1. HfHCl adsorbed on the Hf/N-terminated HfN(100) surface: rev-vdW-DF2 shortest bond from adsorbate Hf to surface N 2.06 Å, shortest bond from adsorbate Hf to surface Hf 3.08 Å, shortest bond from adsorbate Cl to surface Hf 2.69 Å, shortest bond from adsorbate H to surface Hf 2.03 Å, Hf-Cl bond length within the adsorbate 2.47 Å, Hf-H bond length within the adsorbate 1.98 Å